DFT results

crystal & space group & system & theory & remark & result & experimental value \\
\hline
TaFe4Al3 & P4/mmm & neutral Al vacancy (next to 5 Al, 8 Fe and 1 Ta), 32-atom cell & r2SCAN+rVV10 & doubtful & total spin moment per cell 24.07 Bohr magnetons & - \\
MoGeO2 & R-3m & - & PBEsol & - & B$_0$ 160 GPa & - \\
tetragonal Pt$_4$IrSc$_5$ & P4/mmm, No. 123 & (101) surface plane, 12.8 Å thick film & PBEsol & doubtful & near-Fermi-level density of states (DOS, window half-width ≈ 0.2 eV) 0.549 states/eV per atom & - \\
tetragonal Zr$_5$Te$_4$ & I4/m, No. 87 & vanadium substituting for Zr (12-fold site), 1/15 substitution & r2SCAN+D3(BJ)-ATM+SOC & - & near-Fermi-level density of states (DOS, window half-width ≈ 0.4 eV) 0.587 states/eV per atom & - \\
cubic In$_2$Pt & Fm$\bar{3}$m, No. 225 & Pd substituting for In ($\mathrm{Pd_{In}}$), 1/16 substitution & PBEsol & doubtful & near-Fermi-level density of states (DOS, window half-width ≈ 0.4 eV) 0.370 states/eV per atom & - \\
Ca2YAgSe4 & P2/m & - & HSE06 & - & formation energy from the elements -1.78 eV atom⁻¹ & - \\
monoclinic ordered Sn$_{0.5}$Ge$_{0.5}$S$_{0.5}$Te$_{0.5}$ & Pm, No. 6 & neutral Ge vacancy ($\mathrm{V_{Ge}}$), vs. pure elements, 32 atoms/cell & LDA & doubtful: it includes the strain energy of another functional's geometry & energy of formation -0.22 eV & - \\
reidite (zirconium orthosilicate) & - & - & GW (G₀W₀@r2SCAN) & - & theoretical max. energy gap near E$_F$ 6.301 eV; theoretical gap between the highest occupied and lowest unoccupied levels 6.301 eV & ZrSiO4 (body-centred tetragonal, I41/amd): band gap 6.5 eV (approximate experimental value) \\
tetragonal ordered Hg$_{0.5}$Zn$_{0.5}$Te & I$\bar{4}$2d, No. 122 & (110) surface plane, 8.9 Å thick film & LDA & - & theoretical E$_g$ (direct) 1.186 eV & - \\
SrAu2In & R-3m & Zn substituting for In, 1 in 8 & HSEsol & - & near-Fermi-level density of states (DOS, window half-width ≈ 0.4 eV) 0.378 states/eV per atom & - \\
monoclinic CuMg$_5$O$_6$ & C2/m, No. 12 & Au substituting for Cu ($\mathrm{Au_{Cu}}$), 1/4 substitution & HSE06 & - & theoretical gap between the highest occupied and lowest unoccupied levels 2.329 eV; maximum local spin moment 0.754 Bohr magnetons & - \\
trigonal CdPb$_2$STe$_2$ & P$\bar{3}$m1, No. 164 & - & PET-MAD-S 1.6 (machine-learned potential) & - & elastic tensor component C$_{44}$ 23.07 GPa; Poisson's ratio (Hill) 0.325; polycrystalline longitudinal sound velocity 3.115 km s⁻¹; transverse wave speed c$_T$ in a polycrystalline solid 1.585 km s⁻¹; θ$_D$ from elastic constants 170.4 K & - \\